First-principles data

Q: What does r2SCAN-D4/SMD//B3LYP-D4 give for the process NH2OH + GeH2(GeH3)2 → GeH(GeH3)2(ONH2) + H2 in the aqueous phase (1 molar in pure water, molecules treated as undissociated, explicit solvent omitted) (remark: checked against only a few measurements)?
A: The free-energy change ΔG from reactants to products at 25 °C is 3.6 kJ/mol.

Task: estimate the DFT-LDA result for a 3-layer stack of α-In2Se3 (fourfold side down) in AbBcA BaAcB AbBcA stacking (sites labeled bottom to top, uppercase for anions and lowercase for cations) (remark: not checked against measurements; rough, as the gap is nearly or fully closed).
Answer: van der Waals gap between the facing atomic planes of layers 1 and 2 from the bottom 2.850 Å and van der Waals gap between the facing atomic planes of layers 2 and 3 from the bottom 2.851 Å

Q: What does HSE06 hybrid DFT give for wurtzite AlN with Li on 2.08% of the cation sites and Hf on 4.17% of the cation sites (stress-free, one quasi-random Al45Hf2LiN48 cell) (remark: the same calculation in r2SCAN+rVV10 missed its lab check)?
A: The k_t^2 is 9.5 %.

Task: estimate the rev-vdW-DF2 result for HCOOH adsorbed on Mo(111) (remark: this method missed its lab check).
Answer: E_ad (negative = bound) -1.72 eV and formation energy relative to H2O(g), CH4(g) and H2(g) 0.25 eV

Q: What does LAK on r2SCAN geometries give for an O atom (bonded to 1 Ga and 2 Zn; 3.34 Å from the defect) at interstitial H (charge -1; as a hydroxyl; nearest metals Zn at 2.4 Å, Zn at 2.4 Å, Ga at 3.1 Å, In at 3.4 Å and Ga at 3.4 Å) in amorphous In-Ga-Zn oxide (In:Ga:Zn = 1:1:4) (remark: such values missed their lab check; a learned potential made the glass; metals trap two of the electrons, and in HSE06 such forms are almost never as stable as charge +1)?
A: The oxygen-17 quadrupolar coupling C_Q is 4.67 MHz.

Task: estimate the rev-vdW-DF2//r2SCAN+rVV10 result for the reaction O-H* + Ru(C6H6)(chd) → O-Ru(chd)(C6H6·H)* (Ru(C6H6)(chd) = (benzene)(1,3-cyclohexadiene)ruthenium) on methylated amorphous SiO2 (a model of SiOCH), with 2.8 Si-CH3 and 1.4 OH per nm² (1.45 nm² cell) (remark: not checked against measurements; one patch of a glass that a learned potential made; the slab may have a lower form).
Answer: E(adsorbed products) − E(separated reactants) 0.04 eV

Task: estimate the ωB97M-V with measured sublimation enthalpies result for the reaction Ru(Me-amd)2(CO)2(g) + 2/5 (CH3)3CNH2(g) → Ru(s) + 16/5 CH3NHCHCH2(g) + 2 CO(g) + 3/5 N2(g) (Me-amd: N,N'-dimethylacetamidinate) (remark: this method missed its lab check).
Answer: enthalpy change of the reaction at 298 K 2.31 eV

Q: What does r2SCAN+rVV10 give for the reaction O-H* + butanal → O-(butanal·H)* on amorphous Al2O3 with 7.2 OH per nm² (1.11 nm² cell) (remark: this method missed its lab check on barriers; includes a surface proton's move; one patch of a glass that a learned potential made; other bonds change too; the slab has a lower form)?
A: The reaction barrier from the adsorbed state is 1.01 eV.

Task: estimate the r2SCAN meta-GGA result for the Σ7 (321)[-111] symmetric tilt grain boundary in CsCl-type RuAl (remark: not checked against measurements; the work of separation may be too high; may not be converged).
Answer: W_sep 3.83 J m⁻²

Task: estimate the HSE06 hybrid DFT result for MoPt2 intermetallic [No. 71] (structure optimized with r2SCAN, axes chosen so that c > b > a) (remark: the lattice has imaginary phonons at 295 K in one or more functionals).
Answer: ballistic conductance per unit area across the (111) plane 1.05 ×10¹⁵ S/m²

Q: What does r2SCAN meta-GGA give for the migration of a substitutional Ti impurity atom into a neighboring V_Ta in tantalum (Ta) [No. 229] (jump vector (0.5, 0.5, 0.5) in fractional coordinates, jump length 2.86 Å) (remark: not checked against measurements)?
A: The saddle-point energy relative to the initial state is 0.60 eV.

Q: What does B2GP-PLYP-D3(BJ)//ωB97X-D3(BJ) give for the gas-phase ion-pair formation e⁻ + Ru(CO)3(PMe3) → Ru(CO)3⁻ + PMe3⁺ + e⁻ (remark: not checked against measurements)?
A: The minimum energy thermochemically required for the reaction at 0 K is 8.12 eV.

Task: estimate the ωB97M-V without VV10//ωB97X-D3(BJ) result for gaseous InH2(OiPr) (name: dihydrido(isopropoxo)indium).
Answer: net dipole moment 1.56 D

Task: estimate the r2SCAN+rVV10 result for the reaction Ge2H6(g) + H* → GeH3* + GeH4(g) (exchange with a surface group; the molecule's Ge atom gives one of its own H atoms to the leaving group, and takes the surface's) at a surface Si atom on hydrogen-terminated Si(001)-2×1 surface with one germanium atom just beneath the reaction site (A = 2.36 nm² per surface cell) (remark: not checked against measurements).
Answer: adsorption energy of the reactant before it reacts (negative values mean binding) -0.35 eV, ΔE_rxn from the separated reactants to the separated products -0.14 eV, reaction energy excluding product desorption (separated reactants to adsorbed products) -0.28 eV and desorption energy of the gaseous product 0.13 eV

Task: estimate the transition-state theory on RPBE//r2SCAN+rVV10 result for the reaction SiH4(g) → SiH3* + H* (dissociative adsorption) at the two atoms of one dimer (bare Si and bare Si) on Cl-terminated Si(001)-(2×1) except at the reaction site (A = 2.36 nm² per surface cell) (remark: r2SCAN+rVV10 missed its lab check on barriers).
Answer: log10(rate/s⁻¹) per free site from the gas at 1 Torr, 400 °C 0.4, log10(rate/s⁻¹) per free site from the gas at 1 Torr, 600 °C 1.0, log10(rate/s⁻¹) per free site from the gas at 1 Torr, 800 °C 1.4 and log10(rate/s⁻¹) per free site from the gas at 1 Torr, 1000 °C 1.7

Task: estimate the optB88-vdW//rev-vdW-DF2 result for Rh(chd) adsorbed on Rh(211) (chd: 1,3-cyclohexadiene) (remark: the same calculation in rev-vdW-DF2 missed its lab check).
Answer: energy of formation from Rh(s), CH4(g) and H2(g) 4.05 eV